Nb2RuPdSn2 (I-42d) by DFT-r2SCAN -> C11 240 GPa, C12 121 GPa, C13 121 GPa, C33 244 GPa, C44 69.3 GPa, C66 67.1 GPa
MgMnO2 (P21/m) by r2SCAN+U -> C11 310 GPa, C12 84.5 GPa, C13 92.1 GPa, C22 288 GPa, C23 100 GPa, C33 304 GPa
NiZr2Te4 (Cm) by r2SCAN+rVV10 -> real permittivity ε′ at 633 nm 7.4, dielectric loss factor ε″ at 633 nm wavelength 12
Fe4Ni5 (Immm) by DFT-r2SCAN -> magnetization M 1.69 μ_B/atom
NaInSnSe4 (I-4) by r2SCAN+rVV10 -> principal component of the electric field gradient at the sodium site 0.75 ×10²¹ V/m², asymmetry parameter of the electric field gradient at Na 0.00, Na quadrupolar coupling constant C_Q (absolute value) 1.89 MHz, position of the highest-frequency peak in the sodium NQR spectrum 0.943 MHz, principal component of the electric field gradient at the indium site 3.01 ×10²¹ V/m², asymmetry parameter of the electric field gradient at In 0.00
Na3FePd2O6 (P-1) by r2SCAN+U -> mean atomic volume 11.1 Å³/atom
Li4FeVTe2O12 (P1) by r2SCAN+U -> hole mass 9° off [110] 3.0 m_0, hole mass 14° off [1−10] 21 m_0
YAuOSe (P4/nmm) by DFT-r2SCAN -> in-plane (ab) electron effective mass 0.24 m_0, m_e*[001] 0.26 m_0
C20H19N (P-1) by r2SCAN+rVV10 -> effective mass of electrons at an angle of 5° to [01−1] 2.0 m_0, electron m* at 23° relative to the a axis 7.6 m_0
Ca2Au9Bi (R-3m) by DFT-r2SCAN -> lightness (L*) 81, CIELAB a* 1, b* coordinate in CIELAB colour space 2, CIE 1976 a,b chroma 2
LaY2ScIn4 (R-3m) by DFT-r2SCAN -> elastic shear modulus 20.4 GPa, elastic modulus (E) 55.0 GPa, Poisson ratio 0.35, ρ 6.38 g/cc, bulk modulus 59.4 GPa, A^U 7.1
KNiCoCl6 (P312) by r2SCAN+U+rVV10 -> magnetic polarization J 0.11 T
C9H13Cl2CuN3 (P-1) by r2SCAN+rVV10 shifted to the HSE06 gap -> direct absorption onset at α = 1 μm⁻¹ 3.28 eV, calculated absorption onset relative to the band gap 0.06 eV, direct absorption onset at α = 10 μm⁻¹ 4.05 eV, α at 589 nm (direct transitions only) 0.00 per μm, ideal PCE at 0.5 μm absorber thickness (direct transitions only) 1.6 %
Y2MgPt4Ga3 (P-4m2) by DFT-r2SCAN -> ε″ (interband, 0.5 eV) 87, ε″ (interband, 0.75 eV) 67, ε″ (interband, 1 eV) 33, ε″ (interband, 1.25 eV) 24, ε″ (interband, 1.5 eV) 17, ε″ (interband, 2 eV) 10
RbKTeO4 (Ama2) by DFT-r2SCAN -> energy above the hull (EAH) 29 meV atom⁻¹, atomization energy per atom 3.68 eV atom⁻¹, ρ 3.59 g/cc, formation energy with SOC -1.501 eV atom⁻¹
BaCu3F9 (Amm2) by DFT-r2SCAN -> magnetization M 0.00 μ_B/atom